Calculated properties

| formula | symmetry | method | energy of mixing from SiO2 and GeO2 in the C2/c structure [meV/atom] |
|---|---|---|---|
| Si5Ge3O16 | P1 | DFT (PBEsol) | 7.404 |